Task: estimate the HSE06 result for lithium oxide [#147].
Answer: computed least direct gap 6.70 eV

Q: What does r2SCAN give for Ru₃Ge [#11]?
A: The formation energy is -0.08 eV per atom.

Q: What does PBEsol give for SnTl₂S₂ [#164]?
A: The volume is 26.8 Å³ per atom.

Q: What does r2SCAN give for IrAu₂O₃ [#12]?
A: The density is 12.48 g/cm³, the energy above competing phases is 158 meV/atom, the cohesive energy is 4.10 eV/atom and the states at Fermi level is 0.20 per eV per atom.